Relaxed structures from a DFT study of these cases:
- a Si dangling bond (backed by one Ge, one O and one Si) with added OH near the interface of SiO2 on Si0.5Ge0.5(001) strained to Si
- a Si dangling bond (backed by one Ge, one O and one Si) near the interface of SiO2 on Si0.5Ge0.5(001) strained to Si

They can include metastable forms and reference structures, such as a clean host or a free molecule. Learned potentials proposed many of the starting structures, and made any amorphous part.

A periodic cell (Ge44H6O70Si89), relaxed in r2SCAN:
209
Lattice="10.8886 0 0 0 10.8886 0 0.5626 0.159 30.5215" pbc="T T T"
O 2.863 8.178 0.13
O 8.356 2.681 0.249
Si 4.435 4.097 0.592
Si 1.704 7.084 0.571
Si 3.927 9.351 0.606
Si 1.204 1.283 0.772
Si 7.28 1.542 0.774
Si 7.485 7.365 0.776
Si 9.145 9.1 0.765
Si 9.397 3.816 0.852
Si 2.798 5.354 1.815
Ge 5.594 8.246 1.94
Si 2.799 0.033 1.973
Si 8.273 5.51 2.026
Ge 0.145 8.216 1.966
Ge 5.724 2.794 2.074
Si 8.27 10.819 2.128
Ge 10.891 2.647 2.244
Ge 4.175 6.752 3.279
Ge 4.203 1.392 3.368
Si 1.514 4.082 3.381
Ge 9.703 6.796 3.438
Si 1.483 9.576 3.409
Si 6.995 4.171 3.503
Si 6.859 9.556 3.488
Ge 9.551 1.266 3.618
Si 2.857 8.181 4.724
Si 2.868 2.773 4.788
Ge 5.521 5.45 4.838
Si 8.293 8.198 4.799
Si 8.275 2.775 4.902
Ge 0.165 5.399 4.853
Ge 0.132 10.812 4.93
Ge 5.516 10.902 4.878
Ge 1.534 1.387 6.226
Si 4.168 4.093 6.243
Ge 1.553 6.83 6.213
Ge 6.957 6.829 6.224
Si 4.139 9.505 6.214
Ge 6.925 1.398 6.279
Si 9.655 4.073 6.268
Si 9.597 9.491 6.278
Si 2.849 5.434 7.646
Si 8.286 5.414 7.623
Ge 5.563 8.218 7.637
Ge 11.021 8.174 7.647
Si 2.824 10.853 7.625
Ge 0.148 2.745 7.673
Ge 5.551 2.783 7.675
Si 8.274 10.871 7.653
Ge 4.156 1.358 9.025
Ge 9.634 6.77 9.037
Ge 9.622 1.352 9.073
Si 1.533 4.088 9.06
Si 6.969 4.101 9.064
Ge 4.192 6.812 9.063
Si 1.497 9.532 9.05
Si 6.935 9.552 9.059
Si 8.287 8.174 10.401
Si 2.87 2.75 10.454
Si 8.292 2.76 10.476
Ge 5.591 5.424 10.478
Ge 11.018 5.386 10.46
Si 2.843 8.214 10.454
Ge 11.013 10.847 10.483
Ge 5.539 10.897 10.453
Ge 1.53 6.783 11.847
Si 9.586 9.484 11.824
Ge 1.547 1.362 11.863
Ge 6.903 1.407 11.879
Si 4.212 4.074 11.872
Si 9.651 4.069 11.89
Ge 6.996 6.819 11.875
Si 4.159 9.575 11.862
Ge 10.951 8.119 13.214
Ge 5.577 8.25 13.205
Si 8.21 10.809 13.179
Ge 11.057 2.731 13.273
Si 2.9 5.417 13.258
Si 8.332 5.419 13.292
Si 2.855 10.892 13.327
Ge 5.553 2.797 13.379
Ge 9.595 1.248 14.511
Ge 4.262 6.851 14.627
Si 1.452 9.444 14.56
Si 1.584 4.078 14.658
Si 7.014 4.148 14.748
Si 6.907 9.542 14.678
Ge 4.166 1.395 14.829
Ge 9.638 6.779 14.764
Si 10.93 10.721 15.867
Si 8.368 2.659 15.975
Si 2.801 8.17 15.971
Ge 11.123 5.385 16.099
Ge 5.812 5.711 16.122
Si 8.265 8.239 16.082
Si 3.019 2.996 16.22
Ge 5.61 10.886 16.187
O 1.081 0.886 16.571
Si 10.078 3.603 17.253
Si 7.312 1.163 17.428
Si 4.231 4.599 17.36
Si 1.831 6.579 17.393
Si 3.977 9.597 17.373
Si 9.438 9.752 17.377
Si 0.806 1.997 17.719
O 2.298 2.653 17.712
Ge 6.948 7.18 17.771
O 3.068 5.633 17.913
O 8.41 10.927 17.922
H 3.061 10.546 18.067
O 5.013 3.966 18.642
H 9.657 3.989 18.612
O 6.807 2 18.737
O 1.121 7.213 18.715
O 9.998 8.959 18.705
Si 5.351 8.548 18.895
O 11.232 1.192 19.046
Si 6.326 3.401 19.389
O 7.551 4.473 19.412
Si 10.646 7.663 19.446
O 9.609 6.404 19.456
Si 8.025 6.023 19.642
O 5.962 9.837 19.737
O 4.781 7.515 20.047
Si 10.952 1.218 20.633
O 5.866 3.115 20.895
O 11.057 8.117 20.943
O 9.362 1.161 21
O 0.703 2.584 21.179
O 7.766 6.325 21.232
Si 5.673 10.395 21.236
O 4.684 0.78 21.296
O 0.731 10.756 21.25
O 3.288 2.95 21.554
Si 4.594 7.656 21.654
Si 4.752 2.331 21.757
O 1.62 4.955 21.901
Si 10.963 9.419 21.896
O 7.072 10.879 21.859
O 3.068 7.26 22.009
Si 8.627 0.241 22.127
Si 1.805 3.336 22.079
O 4.967 9.185 22.064
O 9.385 9.7 22.16
O 5.549 6.653 22.48
Si 7.051 6.099 22.674
Si 2.361 6.057 22.825
O 7.041 4.539 23.135
O 5.271 2.503 23.285
O 0.824 9.139 23.291
O 8.778 0.961 23.558
O 1.523 2.834 23.588
O 3.505 5.224 23.614
O 1.376 6.666 23.945
O 7.746 6.96 23.857
Si 6.264 3.489 24.107
H 1.986 3.242 24.326
Si 0.704 8.038 24.464
O 10.059 7.721 24.769
Si 8.157 1.21 25.02
O 7.268 2.564 24.972
Si 3.975 5.125 25.146
O 5.389 4.359 25.157
Si 8.618 7.193 25.199
O 7.264 10.803 25.461
O 2.806 4.231 25.842
O 4.111 6.586 25.805
O 1.408 8.589 25.792
O 9.404 1.442 26.025
O 8.74 5.777 25.995
O 7.995 8.335 26.173
O 5.484 8.85 26.214
Si 6.944 9.541 26.435
H 2.849 10.585 26.383
O 0.859 2.654 26.696
Si 4.604 7.666 26.909
Si 2.18 9.409 26.949
Si 2.115 3.568 27.137
Si 10.238 2.225 27.16
O 9.447 3.609 27.491
Si 9.05 5.188 27.474
O 3.304 8.384 27.559
O 3.254 2.636 27.842
O 5.437 4.162 27.868
O 5.49 6.839 27.998
O 6.998 10.118 27.956
O 5.517 1.424 28.134
O 10.292 6.052 28.089
O 1.118 9.911 28.067
O 1.684 4.73 28.157
O 10.414 1.172 28.388
O 7.712 5.382 28.361
Si 4.758 2.812 28.451
Si 6.119 5.465 28.587
Si 6.22 0.214 28.979
Si 0.617 5.552 29.054
Si 11.066 10.742 29.09
H 2.552 2.481 29.466
O 1.442 6.755 29.749
O 9.935 9.757 29.712
O 5.102 10.244 29.786
H 7.762 7.291 29.864
O 7.261 0.919 29.984
O 4.648 3.033 30.05
O 10.809 4.603 30.142
O 5.789 5.372 30.178
O 2.086 2.68 30.286
O 1.052 0.286 30.381

A periodic cell (Ge44H6O70Si89), relaxed in r2SCAN:
209
Lattice="10.8886 0 0 0 10.8886 0 0.5626 0.159 30.5215" pbc="T T T"
O 0.24 0.032 0.003
O 2.883 8.154 0.133
O 8.381 2.659 0.249
Si 4.437 4.158 0.577
Si 1.717 7.073 0.578
Si 3.947 9.32 0.622
Si 1.18 1.166 0.703
Si 9.121 9.057 0.742
Si 7.312 1.514 0.771
Si 9.424 3.794 0.846
Si 7.473 7.333 0.783
Si 2.822 5.378 1.846
Ge 0.129 8.19 1.949
Ge 5.705 2.764 2.011
Si 8.277 5.478 2.014
Ge 5.61 8.231 1.962
Si 2.784 10.872 1.965
Si 8.297 10.794 2.124
Ge 0.075 2.628 2.183
Ge 4.192 1.371 3.336
Ge 4.198 6.754 3.308
Si 1.536 4.067 3.375
Ge 9.7 6.769 3.428
Si 1.472 9.536 3.406
Si 6.984 4.132 3.466
Si 6.879 9.549 3.492
Ge 9.605 1.255 3.577
Si 2.856 8.164 4.733
Si 2.881 2.753 4.78
Ge 0.169 5.377 4.84
Ge 5.54 5.418 4.833
Si 8.302 8.179 4.796
Si 8.291 2.748 4.859
Ge 0.143 10.793 4.924
Ge 5.515 10.892 4.861
Ge 1.545 1.368 6.219
Si 4.178 4.071 6.238
Si 9.654 4.051 6.247
Ge 1.554 6.805 6.21
Ge 6.968 6.808 6.218
Si 4.143 9.497 6.208
Ge 6.939 1.382 6.254
Si 9.605 9.475 6.272
Si 2.854 5.412 7.641
Si 8.296 5.394 7.616
Ge 5.568 8.2 7.625
Ge 11.027 8.158 7.643
Si 2.834 10.84 7.625
Si 8.277 10.853 7.642
Ge 0.149 2.727 7.658
Ge 5.569 2.764 7.663
Ge 4.169 1.345 9.019
Ge 9.639 6.754 9.032
Si 1.503 9.518 9.046
Ge 9.624 1.336 9.063
Si 1.534 4.069 9.052
Si 6.977 4.085 9.059
Ge 4.196 6.797 9.055
Si 6.938 9.534 9.051
Si 2.875 2.735 10.447
Si 2.849 8.199 10.45
Si 8.29 8.159 10.396
Ge 5.545 10.88 10.449
Si 8.298 2.744 10.471
Ge 5.596 5.41 10.471
Ge 11.024 5.371 10.455
Ge 11.016 10.832 10.476
Ge 1.534 6.77 11.843
Si 9.588 9.47 11.818
Ge 1.55 1.348 11.857
Ge 6.908 1.392 11.875
Si 4.215 4.062 11.866
Si 9.654 4.056 11.886
Ge 6.998 6.806 11.872
Si 4.162 9.561 11.858
Ge 10.955 8.107 13.209
Ge 5.579 8.238 13.205
Si 8.213 10.796 13.177
Ge 11.059 2.719 13.27
Si 2.905 5.405 13.255
Si 8.334 5.406 13.29
Si 2.857 10.879 13.324
Ge 5.556 2.785 13.373
Ge 9.594 1.238 14.511
Ge 4.262 6.842 14.629
Si 1.452 9.432 14.558
Si 1.586 4.069 14.655
Si 7.013 4.138 14.747
Si 6.91 9.53 14.677
Ge 4.168 1.386 14.824
Ge 9.64 6.769 14.761
Si 10.93 10.711 15.865
Si 8.366 2.65 15.976
Si 2.797 8.159 15.974
Ge 11.126 5.377 16.097
Ge 5.813 5.703 16.124
Si 8.269 8.228 16.082
Si 3.02 2.988 16.216
Ge 5.612 10.878 16.183
O 1.083 0.877 16.567
Si 10.08 3.596 17.25
Si 7.31 1.154 17.433
Si 4.23 4.593 17.359
Si 1.826 6.572 17.404
Si 3.978 9.588 17.367
Si 9.439 9.743 17.378
Si 0.807 1.989 17.715
O 2.3 2.643 17.708
Ge 6.956 7.167 17.775
O 3.066 5.624 17.916
O 8.41 10.918 17.921
H 3.065 10.538 18.063
O 5.014 3.955 18.636
H 9.666 3.988 18.609
O 6.803 1.987 18.744
O 1.113 7.197 18.729
O 9.997 8.951 18.706
Si 5.36 8.545 18.886
O 11.229 1.184 19.041
Si 6.326 3.395 19.389
O 7.558 4.46 19.398
O 9.602 6.408 19.493
Si 10.643 7.663 19.464
Si 8.02 6.008 19.662
O 5.97 9.842 19.716
O 4.8 7.517 20.047
Si 10.95 1.234 20.629
O 5.864 3.134 20.9
O 9.36 1.185 20.996
O 11.054 8.14 20.955
O 0.704 2.61 21.149
O 4.673 0.8 21.239
Si 5.667 10.419 21.206
O 7.743 6.268 21.255
O 0.727 10.779 21.262
O 3.279 2.976 21.544
Si 4.593 7.684 21.65
Si 4.737 2.34 21.741
O 7.063 10.905 21.833
O 1.607 4.986 21.89
Si 10.956 9.445 21.91
O 3.063 7.288 21.985
O 4.952 9.22 22.04
Si 8.615 0.269 22.121
Si 1.794 3.365 22.064
O 9.377 9.729 22.167
O 5.547 6.706 22.502
Si 7.024 6.092 22.703
Si 2.357 6.089 22.808
O 6.951 4.547 23.203
O 5.248 2.463 23.274
O 0.812 9.171 23.309
O 8.745 0.999 23.55
O 1.499 2.86 23.568
O 3.509 5.255 23.585
O 1.393 6.705 23.942
O 7.761 6.942 23.869
Si 6.189 3.458 24.143
H 1.876 3.327 24.322
Si 0.709 8.066 24.481
O 10.067 7.728 24.782
Si 8.134 1.212 25.023
O 7.212 2.546 25.003
Si 3.896 5.121 25.137
O 5.255 4.26 25.198
Si 8.632 7.181 25.209
O 7.268 10.78 25.447
O 2.626 4.333 25.785
O 4.112 6.568 25.809
O 1.402 8.618 25.817
O 9.389 1.447 26.018
O 8.775 5.762 25.999
O 7.994 8.315 26.184
O 5.483 8.832 26.206
Si 6.942 9.524 26.427
H 2.854 10.591 26.453
O 0.856 2.62 26.732
Si 4.613 7.646 26.909
Si 2.187 9.403 26.996
Si 2.126 3.543 27.112
Si 10.23 2.192 27.175
O 9.444 3.582 27.515
Si 9.104 5.175 27.475
O 3.405 2.679 27.577
O 3.314 8.359 27.571
O 5.611 4.136 27.894
O 6.986 10.116 27.942
O 10.391 6 28.049
O 5.52 6.823 27.988
O 1.144 9.884 28.147
O 5.537 1.443 28.249
O 1.777 4.646 28.234
O 10.37 1.105 28.381
Si 4.773 2.85 28.4
O 7.8 5.449 28.394
Si 6.203 5.481 28.595
Si 6.244 0.191 29.005
Si 0.682 5.506 29.052
Si 10.998 10.679 29.109
O 9.862 9.648 29.66
O 1.485 6.722 29.75
O 5.139 10.21 29.814
O 2.105 2.214 29.915
H 7.728 7.303 29.872
O 7.329 0.848 29.995
H 2.868 2.807 30.008
O 4.441 3.215 29.973
O 10.855 4.571 30.143
O 5.853 5.396 30.187

A periodic cell (Ge44H6O70Si89), relaxed in HSE06:
209
Lattice="10.8886 0 0 0 10.8886 0 0.5626 0.159 30.5215" pbc="T T T"
O 2.892 8.153 0.149
O 8.379 2.667 0.269
Si 4.449 4.172 0.585
Si 1.728 7.072 0.59
Si 3.952 9.32 0.635
Si 1.182 1.153 0.717
Si 9.133 9.068 0.747
Si 7.312 1.521 0.78
Si 7.489 7.335 0.8
Si 9.428 3.796 0.862
Si 2.835 5.386 1.859
Ge 5.707 2.77 2.022
Si 8.286 5.481 2.031
Ge 0.136 8.194 1.955
Ge 5.619 8.231 1.969
Si 2.783 10.863 1.98
Si 8.299 10.798 2.127
Ge 0.081 2.625 2.193
Ge 4.192 1.374 3.341
Ge 4.205 6.76 3.319
Si 1.546 4.07 3.378
Ge 9.708 6.776 3.437
Si 1.476 9.534 3.42
Si 6.988 4.137 3.476
Si 6.886 9.552 3.495
Ge 9.605 1.257 3.584
Si 2.862 8.167 4.742
Si 2.885 2.757 4.785
Ge 0.178 5.379 4.843
Ge 5.544 5.423 4.841
Si 8.307 8.185 4.799
Si 8.294 2.753 4.864
Ge 0.144 10.795 4.931
Ge 5.518 10.896 4.862
Ge 1.548 1.372 6.222
Si 4.18 4.075 6.242
Si 9.658 4.056 6.248
Ge 1.56 6.806 6.215
Ge 6.974 6.813 6.222
Si 4.147 9.502 6.211
Ge 6.942 1.385 6.257
Si 9.605 9.478 6.277
Si 2.859 5.415 7.645
Si 8.301 5.398 7.615
Ge 0.142 8.161 7.642
Ge 5.571 8.206 7.626
Si 2.837 10.843 7.625
Si 8.279 10.857 7.644
Ge 0.151 2.732 7.659
Ge 5.572 2.769 7.663
Ge 4.171 1.35 9.018
Ge 9.642 6.759 9.032
Si 1.506 9.521 9.042
Ge 9.625 1.342 9.063
Si 1.537 4.073 9.052
Si 6.982 4.09 9.056
Ge 4.198 6.804 9.056
Si 6.941 9.54 9.051
Si 2.877 2.74 10.444
Si 2.848 8.206 10.447
Si 8.292 8.164 10.391
Ge 5.548 10.886 10.447
Si 8.298 2.751 10.469
Ge 5.601 5.415 10.466
Ge 11.028 5.377 10.453
Ge 11.019 10.837 10.471
Ge 1.536 6.777 11.843
Si 9.59 9.476 11.811
Ge 1.554 1.352 11.851
Ge 6.91 1.399 11.875
Si 4.216 4.067 11.858
Si 9.653 4.063 11.879
Ge 7 6.812 11.867
Si 4.16 9.569 11.852
Si 2.91 5.41 13.246
Ge 10.954 8.117 13.206
Ge 5.576 8.243 13.194
Si 8.217 10.797 13.169
Ge 11.06 2.725 13.257
Si 8.335 5.411 13.281
Si 2.859 10.884 13.319
Ge 5.553 2.792 13.368
Ge 9.6 1.244 14.499
Si 1.588 4.074 14.638
Ge 4.261 6.848 14.622
Si 1.456 9.442 14.556
Si 7.012 4.147 14.735
Si 6.907 9.535 14.665
Ge 4.164 1.391 14.82
Ge 9.635 6.777 14.752
Si 10.929 10.717 15.859
Si 8.365 2.656 15.953
Si 2.799 8.165 15.968
Ge 11.128 5.383 16.073
Ge 5.815 5.712 16.116
Si 8.254 8.229 16.072
Si 3.01 2.994 16.206
Ge 5.613 10.881 16.172
O 1.07 0.869 16.589
Si 10.075 3.606 17.221
Si 4.225 4.597 17.344
Si 7.312 1.164 17.412
Si 1.824 6.574 17.389
Si 3.982 9.592 17.361
Si 9.428 9.745 17.354
Si 0.797 2.003 17.711
O 2.287 2.655 17.691
Ge 6.95 7.172 17.777
O 3.063 5.63 17.897
O 8.41 10.927 17.894
H 3.069 10.545 18.049
O 5.018 3.962 18.614
H 9.648 4.014 18.57
O 6.807 2.006 18.715
O 1.101 7.197 18.706
O 9.99 8.945 18.671
Si 5.355 8.555 18.891
O 11.216 1.236 19.053
Si 6.323 3.402 19.373
O 7.551 4.468 19.399
Si 10.638 7.672 19.443
O 9.598 6.419 19.492
Si 8.021 6.012 19.663
O 5.957 9.851 19.719
O 4.796 7.533 20.053
Si 10.944 1.264 20.639
O 5.849 3.128 20.876
O 11.058 8.17 20.922
O 9.359 1.21 21.015
O 4.669 0.802 21.25
O 0.698 2.631 21.172
Si 5.666 10.425 21.21
O 7.75 6.271 21.255
O 0.723 10.803 21.251
O 3.274 2.978 21.55
Si 4.732 2.345 21.734
Si 4.601 7.694 21.656
O 7.065 10.912 21.825
O 1.615 4.997 21.91
Si 10.955 9.463 21.885
O 3.075 7.293 21.994
O 4.958 9.228 22.048
Si 8.614 0.276 22.121
Si 1.796 3.377 22.08
O 9.377 9.74 22.141
O 5.565 6.723 22.502
Si 7.037 6.102 22.703
Si 2.362 6.105 22.821
O 6.951 4.559 23.2
O 5.252 2.479 23.26
O 0.806 9.185 23.284
O 8.742 0.977 23.561
O 1.509 2.87 23.581
O 3.509 5.276 23.603
O 1.392 6.733 23.94
O 7.783 6.942 23.868
Si 6.19 3.467 24.134
H 1.882 3.336 24.333
Si 0.711 8.096 24.468
O 10.073 7.764 24.786
Si 8.13 1.217 25.026
O 7.214 2.551 24.984
Si 3.901 5.124 25.148
O 5.257 4.26 25.192
Si 8.644 7.203 25.21
O 7.259 10.799 25.468
O 2.634 4.333 25.794
O 4.123 6.564 25.826
O 1.41 8.666 25.791
O 9.382 1.465 26.018
O 8.803 5.792 26.008
O 7.991 8.335 26.174
O 5.484 8.834 26.22
Si 6.937 9.536 26.437
H 2.865 10.617 26.47
O 0.858 2.623 26.733
Si 4.609 7.652 26.918
Si 2.187 9.425 26.988
Si 2.124 3.548 27.119
Si 10.231 2.203 27.172
O 9.455 3.599 27.509
Si 9.109 5.19 27.479
O 3.401 2.69 27.594
O 3.303 8.367 27.558
O 5.605 4.145 27.9
O 5.507 6.83 28.004
O 6.972 10.126 27.951
O 10.383 6.009 28.082
O 1.136 9.894 28.136
O 1.758 4.649 28.231
O 5.528 1.454 28.268
O 10.371 1.112 28.373
Si 4.769 2.862 28.412
O 7.792 5.458 28.376
Si 6.199 5.489 28.597
Si 6.239 0.203 29.018
Si 0.68 5.505 29.069
Si 10.997 10.686 29.104
O 9.867 9.656 29.666
O 1.498 6.706 29.77
O 5.143 10.223 29.836
O 2.144 2.204 29.949
H 7.754 7.285 29.891
O 7.324 0.862 30.004
O 4.447 3.235 29.982
H 2.923 2.771 30.051
O 10.858 4.573 30.162
O 5.866 5.4 30.19
O 0.802 0.197 30.518
